Computed values

Experimentally, Hf0.5Ti0.5O2 (orthorhombic, Pbcn) has an optical gap of 3.42 eV (nanostructure, nanocrystalline sputtered film, allowed indirect transition, optical transmission). When tetragonal ordered Hf<sub>0.5</sub>Ti<sub>0.5</sub>O<sub>2</sub> (space group No. 113) is calculated with HSE06, the calculated band gap is 3.77 eV. We ran rVV10 on sulfur-site nitrogen in hexagonal ordered InSe<sub>0.5</sub>S<sub>0.5</sub> (space group No. 186) (1 in 8) and found that its net spin moment of the cell is 1 μB and its largest spin moment on one atom is 0.360 μB. We ran PBE on the (11-20) surface of CuPt-ordered GaP<sub>0.5</sub>As<sub>0.5</sub> (4.0 Å film) and found that its electron affinity is 3.65 eV. When Zn substituting for Ga in GaS (space group R-3m) (1 in 14) is calculated with vdW-DF-C09 (remark: doubtful: it includes the strain energy of another functional's geometry), the substitution energy is 0.94 eV.